DFT results

| Formula | System | Functional | Remark | Bond distance R(O–Ga) [angstrom] | O-In bond length (min) [angstrom] | Length of the longest oxygen–indium bond [angstrom] |
|---|---|---|---|---|---|---|
| InGaZnO4 (amorphous, bare surface) | surface O atom (bonded to Ga and 2 In; 2.9 Å below the adsorbate-free surface's top heavy atom) beside reacted InEt3 (split into C4H10In (on O) and C2H5 (on In)), at a coverage of 0.86/nm² | r2SCAN+rVV10 | one small patch, and a learned potential made the glass; other products may be lower | 1.83 | 2.08 | 2.39 |